DFT results

Crystal, Case, Theory, Remark, "min. d(H–W), adsorbate H to surface W [Å]"
"atomic H adsorbed on bare tetragonal W2N(001), of the β-Mo2N type", coverage 0.68 per nm², vdW-DF2, "the surface is metastable, as it has a lower form", 1.75
atomic H adsorbed on bare W(110), coverage 0.88 per nm², vdW-DF2, -, 1.93